Calculations on beta-CsPbBr3 (+1.2% biaxial strain in the (001) plane) with DD-RSH-CAM yield a calculated smallest direct gap of 3.293 eV.
Calculations on NaGaCl3Br (Cm) with GW (G₀W₀@HSE06) yield a calculated smallest direct gap of 7.292 eV.
With LDA, we obtain for W2Mo2Se3Te5 (Cm) (at 8 GPa) a calculated smallest direct gap of 0.962 eV.
With SCAN0, we obtain for LaAg3Sb2 (P-3m1) (+3.38% shear strain between [1-100] and [11-20]) a calculated smallest direct gap of 1.565 eV.
With HISS, we obtain for Sc2Y2GaN5 (R-3m) a calculated smallest direct gap of 2.716 eV.
With TASK, we obtain for monoclinic Ga2S3 a calculated smallest direct gap of 3.207 eV. When it is measured, the band gap is 3.2 eV.
With PBEsol, we obtain for InAl5As4P2 (P3m1) (at 6 GPa) a calculated smallest direct gap of 1.766 eV.
With PBEsol, we obtain for MgCdZn4S6 (P3m1) a calculated smallest direct gap of 1.642 eV.
With PBEsol+D3(BJ), we obtain for CS2 (P42/mnm) (at 0.5 GPa) a calculated smallest direct gap of 2.428 eV.
Calculations on C28H30O2S2 (P-1) with DD-RSH-CAM yield a calculated smallest direct gap of 2.743 eV.
With HSE06+D3(BJ), we obtain for C44H34N2O6 (P-1) a calculated smallest direct gap of 1.447 eV.
With AM05, we obtain for ordered Sr0.8Ca0.2O (I4/m) a calculated smallest direct gap of 3.383 eV.